First-principles data

Q: What does RPBE ΔSCF on r2SCAN+rVV10 geometries give for a C atom (in CO; bonded to O, and to 3 Ru of the surface) of reacted RuCpEt(CO)2 (split into C8H10ORu (on Ru) and CO (on Ru)) on Ru(0001) (clean surface) (adsorbed at a surface density of 0.99 × 10¹⁴ per cm²) (remark: its lab check passed, but had no case like this; other products may be lower)?
A: The C 1s binding energy (referenced to the Fermi level, calibrated to one measured line) is 284.91 eV.

Q: What does HSE06 ΔSCF on r2SCAN+rVV10 geometries give for a C atom (in C11H24HfN3; bonded to H, 2 C and Hf; one of 5 alike) of reacted HfCp(NMe2)3 (turned into C11H24HfN3 (with H from the slab, on O)) on amorphous SiO2 with 4.1 OH per nm² (coverage 0.69 per nm²) (remark: its lab check passed, but had no case like this; one small patch, and a learned potential made the glass; the surface is metastable, as it has a lower form; other products may be lower)?
A: The carbon 1s ionisation energy referred to the adsorbate-free surface's vacuum level after calibration against a single measured line is 290.28 eV.

Task: estimate the r2SCAN ΔSCF on r2SCAN+rVV10 geometries result for a C atom (bonded to 2 H and 2 C; one of 2 alike) of intact adsorbed Ru(EtCp)2 on bare a-InGaZnO4 (adsorbed at a surface density of 0.86 × 10¹⁴ per cm²) (remark: its lab check passed, but had no case like this; one small patch, and a learned potential made the glass; a bond of the surface opens).
Answer: carbon 1s ionisation energy referred to the adsorbate-free surface's vacuum level after calibration against a single measured line 291.61 eV

Q: What does PBEsol ΔSCF on r2SCAN+rVV10 geometries give for a C atom (in CO; bonded to O, and to 3 Cu of the surface) of reacted W(CO)6 (split into C5O5W (on Cu) and CO (on Cu)) on Cu(111) (clean surface) (adsorbed at a surface density of 1.14 × 10¹⁴ per cm²) (remark: its lab check passed, but had no case like this; other products may be lower)?
A: The C 1s binding energy (referenced to the Fermi level, calibrated to one measured line) is 285.75 eV.

Q: What does RPBE ΔSCF on r2SCAN+rVV10 geometries give for a C atom (bonded to 3 H and C) of intact adsorbed acetic acid on bare Mo(110) (coverage 0.89 per nm²)?
A: The C 1s binding energy (referenced to the Fermi level, calibrated to one measured line) is 285.14 eV.

Q: What does r2SCAN ΔSCF on r2SCAN+rVV10 geometries give for a C atom (in C4H10Ga; bonded to 2 H, C and Ga, and to Al of the surface) of reacted GaEt3 (split into C4H10Ga (on Al and O) and C2H5 (on Al)) on bare alpha-Al2O3 (0001) (adsorbed at a surface density of 0.73 × 10¹⁴ per cm²) (remark: its lab check passed, but had no case like this; other products may be lower)?
A: The carbon 1s ionisation energy referred to the adsorbate-free surface's vacuum level after calibration against a single measured line is 289.53 eV.

Q: What does r2SCAN ΔSCF on r2SCAN+rVV10 geometries give for a C atom (in C5H9O2; bonded to H and 2 C) of reacted acetylacetone (enol) (turned into C5H9O2 (with H from the slab, on Si)) on fully H-covered Si(111) (one terminal H per top Si) (adsorbed at a surface density of 0.87 × 10¹⁴ per cm²) (remark: other products may be lower)?
A: The carbon 1s ionisation energy referred to the adsorbate-free surface's vacuum level after calibration against a single measured line is 288.52 eV.

Task: estimate the r2SCAN ΔSCF on r2SCAN+rVV10 geometries result for a C atom (bonded to 3 H and C; C-C 1.49 Å) of gaseous 4-methylamino-3-penten-2-one (Hacnac) (isolated-molecule calculation).
Answer: C 1s BE (vs. E_vac, one-point calibration to experiment) 291.10 eV, C 1s binding energy shift relative to C bonded to 4 H in gas-phase CH4 0.26 eV, initial-state component of the C 1s binding energy shift with respect to C coordinated by 4 H atoms in gaseous CH4 0.96 eV and electronic relaxation part of the carbon 1s XPS shift, referenced to C attached to 4 H in CH4 vapour -0.70 eV

Q: What does HSE06 ΔSCF on r2SCAN+rVV10 geometries give for a C atom (bonded to 2 C; one of 2 alike) of gaseous 3-hexyne (isolated-molecule calculation)?
A: The C 1s BE (vs. E_vac, one-point calibration to experiment) is 289.90 eV and the C 1s binding energy shift relative to C bonded to 4 H in gas-phase CH4 is -0.94 eV.

Q: What does PBEsol ΔSCF on r2SCAN+rVV10 geometries give for a C atom (in C5H8O2; bonded to 3 H and C; one of 2 alike) of reacted acetylacetone (enol) (inserted into a surface Ge-Si bond) on OH/H-terminated Si0.5Ge0.5(100) (OH on Si and H on Ge of each dimer, alternating sides along the row) (adsorbed at a surface density of 0.82 × 10¹⁴ per cm²) (remark: one random arrangement of the alloy; other products may be lower)?
A: The carbon 1s ionisation energy referred to the adsorbate-free surface's vacuum level after calibration against a single measured line is 288.85 eV.

Task: estimate the PBEsol ΔSCF on r2SCAN+rVV10 geometries result for a C atom (in C5H9O2; bonded to 3 H and C; one of 3 alike) of reacted tBuCOOH (split into C5H9O2 (on Hf) and H (on O)) on hydroxylated (-111) face of monoclinic-phase HfO2 bearing 2.3 terminal and 2.3 bridging OH groups per square nanometer (adsorbed at a surface density of 0.76 × 10¹⁴ per cm²) (remark: its lab check passed, but had no case like this; other products may be lower).
Answer: carbon 1s ionisation energy referred to the adsorbate-free surface's vacuum level after calibration against a single measured line 289.97 eV

Q: What does HSE06 ΔSCF on r2SCAN+rVV10 geometries give for a C atom (in C3H9Si; bonded to 3 H and Si; C-Si 1.86 Å; one of 2 alike) of the adsorbed product of the step SiMe3(NMe2) → SiMe3* + NMe2* on bare GaN(10-10) (coverage 1.01 per nm²) (remark: its lab check passed, but had no case like this; the product may have lower forms)?
A: The carbon 1s ionisation energy referred to the adsorbate-free surface's vacuum level after calibration against a single measured line is 288.60 eV.

Q: What does HSE06 ΔSCF on r2SCAN+rVV10 geometries give for a C atom (in C4H14N3Ti; bonded to 3 H and N; one of 4 alike) of the adsorbed product of the step N-Ti(NMe2)3* + NH3 → N-Ti(NH2)(NMe2)2* + HNMe2 (earlier: Ti(NMe2)4 binds at N-H and loses NMe2 as HNMe2) on NH2- and NH-covered beta-phase Si3N4(0001) (6.0 and 6.0 per nm², respectively) (adsorbed at a surface density of 0.67 × 10¹⁴ per cm²) (remark: its lab check passed, but had no case like this; the product may have lower forms)?
A: The carbon 1s ionisation energy referred to the adsorbate-free surface's vacuum level after calibration against a single measured line is 289.84 eV.

Q: What does RPBE ΔSCF on r2SCAN+rVV10 geometries give for a C atom (bonded to 3 H and C) of gaseous 1-ethylcyclopentadiene (EtCpH) (isolated-molecule calculation)?
A: The C 1s BE (vs. E_vac, one-point calibration to experiment) is 290.46 eV and the C 1s binding energy shift relative to C bonded to 4 H in gas-phase CH4 is -0.38 eV.

Q: What does r2SCAN ΔSCF on r2SCAN+rVV10 geometries give for a C atom (bonded to H, 2 C and Co; one of 5 alike) of intact adsorbed CoCp(CO)2 on bare C54-phase TiSi2(001) (adsorbed at a surface density of 0.64 × 10¹⁴ per cm²) (remark: its lab check passed, but had no case like this; the thin slab distorts; the surface is metastable, as it has a lower form; at best metastable, as a reacted form is lower; a bond of the surface opens)?
A: The C 1s binding energy (referenced to the Fermi level, calibrated to one measured line) is 284.88 eV.

Q: What does r2SCAN ΔSCF on r2SCAN+rVV10 geometries give for a C atom (in C4H11NSi; bonded to 2 H, N and C; one of 2 alike) of reacted SiH3(NEt2) (split into C4H11NSi (on Al and Ru) and 2 × H (on Ru)) on clean RuAl(110) slab (adsorbed at a surface density of 1.00 × 10¹⁴ per cm²) (remark: its lab check passed, but had no case like this; other products may be lower)?
A: The C 1s binding energy (referenced to the Fermi level, calibrated to one measured line) is 285.40 eV.

Task: estimate the HSE06 ΔSCF on r2SCAN+rVV10 geometries result for a C atom (bonded to 3 H and N; one of 2 alike) of gaseous (dimethylamino)silane (SiH3(NMe2)) (isolated molecule).
Answer: C 1s BE (vs. E_vac, one-point calibration to experiment) 291.55 eV and C 1s binding energy shift relative to C bonded to 4 H in gas-phase CH4 0.71 eV

Task: estimate the PBEsol ΔSCF on r2SCAN+rVV10 geometries result for a C atom (bonded to 3 C) of gaseous 1-methylcyclopentadiene (MeCpH) (isolated-molecule calculation).
Answer: C 1s BE (vs. E_vac, one-point calibration to experiment) 290.21 eV and C 1s binding energy shift relative to C bonded to 4 H in gas-phase CH4 -0.63 eV

Q: What does r2SCAN ΔSCF on r2SCAN+rVV10 geometries give for a C atom (in C4H4S; bonded to H, C and S, and to Co of the surface) of reacted thiophene (rearranged) on bare Co(0001) (coverage 1.19 per nm²) (remark: its lab check passed, but had no case like this; other products may be lower)?
A: The C 1s binding energy (referenced to the Fermi level, calibrated to one measured line) is 284.13 eV.

Task: estimate the PBEsol ΔSCF on r2SCAN+rVV10 geometries result for a C atom (bonded to O and Mn; one of 3 alike) of gaseous tricarbonyl(methylcyclopentadienyl)manganese (Mn(MeCp)(CO)3) (isolated molecule) (remark: its lab check passed, but lacked some of these elements).
Answer: C 1s BE (vs. E_vac, one-point calibration to experiment) 292.55 eV and C 1s binding energy shift relative to C bonded to 4 H in gas-phase CH4 1.71 eV

Task: estimate the PBEsol ΔSCF on r2SCAN+rVV10 geometries result for a C atom (in C9H15Pt; bonded to 3 H and Pt; 5.4 Å above the adsorbate-free surface's top heavy atom) of the adsorbed product of the step Pt(MeCp)Me3 → C9H15Pt* + H* (Pt(MeCp)Me3 dissociates at a C-H bond of the ring's methyl) on Ir(111), with a quarter layer of O in fcc hollows (2×2) (coverage 0.98 per nm²) (remark: its lab check passed, but had no case like this; the product may have lower forms; a charge-transfer final state, so the main line may lie higher).
Answer: C 1s binding energy (referenced to the Fermi level, calibrated to one measured line) 284.15 eV

Task: estimate the HSE06 ΔSCF on r2SCAN+rVV10 geometries result for a C atom (in C6H17N2OZr; bonded to 2 H, N and C; one of 2 alike) of the adsorbed product of the step O-Zr(NEtMe)3* + H2O → O-Zr(NEtMe)2(OH)* + HNEtMe (earlier: Zr(NEtMe)4 binds at O-H and loses NEtMe as HNEtMe) on hydroxyl-covered monoclinic ZrO2(-111) with a bridging OH density of 4.5 × 10¹⁴ cm⁻² (adsorbed at a surface density of 0.75 × 10¹⁴ per cm²) (remark: its lab check passed, but had no case like this; the product may have lower forms).
Answer: carbon 1s ionisation energy referred to the adsorbate-free surface's vacuum level after calibration against a single measured line 290.53 eV

Q: What does r2SCAN ΔSCF on r2SCAN+rVV10 geometries give for a C atom (in a molecule with no bond to the surface; bonded to 3 C and Ru; one of 2 alike) of intact adsorbed Ru(EtCp)2 on clean NiAl(110) slab (adsorbed at a surface density of 1.08 × 10¹⁴ per cm²) (remark: its lab check passed, but had no case like this; the hole is probably overscreened in this small cell)?
A: The C 1s binding energy (referenced to the Fermi level, calibrated to one measured line) is 284.64 eV.